When ordered Hf0.5Zr0.5Re2 [F-43m, #216] is calculated with DFT-PBEsol (remark: doubtful), the electron-phonon mass enhancement parameter λ is 1.435 and the 300 K electron mean free path is 1.470 nm. When Li2MgGa [Fm-3m, #225] is calculated with DFT-r2SCAN, the electron-phonon mass enhancement parameter λ is 0.463 and the 300 K electron mean free path is 10.83 nm. We ran DFT-PBEsol on BaPtP2 [P2/m, #10] (remark: doubtful) and found that its electron-phonon mass enhancement parameter λ is 0.162 and its 300 K electron mean free path is 17.80 nm. We ran DFT-PBEsol on PtPd [Pmmn] and found that its electron-phonon mass enhancement parameter λ is 0.363 and its 300 K electron mean free path is 6.346 nm.